First-principles data

compound; system; method; remark; decadic logarithm of the reactive sticking coefficient at 300 °C in the absence of blocking by the layer
reaction Ir(hfac)(CO)2* → Ir(hfac)(CO)* + CO* on Ir(111) precovered with 5.6 NH per nm²; 1.61 nm² cell, hfac: hexafluoroacetylacetonate; harmonic transition-state theory on rev-vdW-DF2; "this method missed its lab check on clean surfaces' barriers; the layer has a lower arrangement that the search missed; the barrier may be too high, as the path starts above the reactants' lowest state; counts from the reactant's rearranged layer; the top may be too high, as its layer is in a higher form than the reactant's; the search may have missed a lower arrangement of the layer; may be too fast, as any rise to the separated fragments isn't counted"; 0.0
the reaction H2O2* → 2 OH* on Rh(111) precovered with 11.9 O per nm²; 1.01 nm² cell; harmonic transition-state theory on rev-vdW-DF2; "this method missed its lab check on clean surfaces' barriers; any barrier to entering the layer is left out"; -1.0
reaction Ru(dmbd)(CO)3* → Ru(dmbd)(CO)2* + CO* on Ru(0001) precovered with 7.5 NH per nm²; 1.59 nm² cell, dmbd: 2,3-dimethylbutadiene; harmonic transition-state theory on optB88-vdW//rev-vdW-DF2; "the same calculation in rev-vdW-DF2 missed its lab check on clean surfaces' barriers; the layer has a lower arrangement that the search missed; may be too fast, as any rise to the separated fragments isn't counted"; 0.0
the reaction Cu(Me-amd)* → Cu* + Me-amd* on Al-terminated θ-CuAl2(001) precovered with 2.7 CH3CH(CH2)CH3 per nm²; 1.46 nm² cell, Me-amd: N,N'-dimethylacetamidinate; harmonic transition-state theory on rev-vdW-DF2; "this method missed its lab check on clean surfaces' barriers; the saddle has no imaginary mode on a rigid slab; the surface itself rearranges; the search may have missed a lower arrangement of the layer; may be too fast, as any rise to the separated fragments isn't counted"; 0.0
reaction Mo((CH3)3CN)2Cl2* → Mo((CH3)3CN)2Cl* + Cl* on Mo(110) precovered with 6.8 Cl per nm²; lateral cell area: 1.75 nm²; harmonic transition-state theory on RPBE//rev-vdW-DF2; "an earlier saddle may be higher; may be too fast, as any rise to the separated fragments isn't counted"; -26.7
the reaction SiH2Cl2* → SiH2Cl* + Cl* on Si-terminated TaSi2(10-12) precovered with 7.9 Br per nm²; 1.53 nm² cell; harmonic transition-state theory on optB88-vdW//rev-vdW-DF2; "the same calculation in rev-vdW-DF2 missed its lab check on clean surfaces' barriers; the layer has a lower arrangement that the search missed; the surface itself rearranges; the layer rearranges into a higher form than its reference, and a lower one may exist; may include a further rebuilding of the surface; only an estimate, as no saddle converged"; -24.1
SiH2Cl2(a) → SiH2Cl(a) + Cl(a) on Si-terminated t-WSi2(112) predosed to a coverage of 6.4 Br atoms/nm²; lateral cell area: 1.24 nm²; harmonic transition-state theory on optB88-vdW//rev-vdW-DF2; "the same calculation in rev-vdW-DF2 missed its lab check on clean surfaces' barriers; the layer has a lower arrangement that the search missed; the surface itself rearranges"; -18.2
reaction NiCp(NO)* → Ni(Cp)* + NO* on Al/Ni-terminated NiAl(110) precovered with 10.7 H per nm²; lateral cell area: 0.94 nm²; harmonic transition-state theory on rev-vdW-DF2; "this method missed its lab check on clean surfaces' barriers; the barrier may be too high, as the path starts above the reactants' lowest state; the layer rearranges into a higher form than its reference, and a lower one may exist; may be too fast, as any rise to the separated fragments isn't counted"; 0.0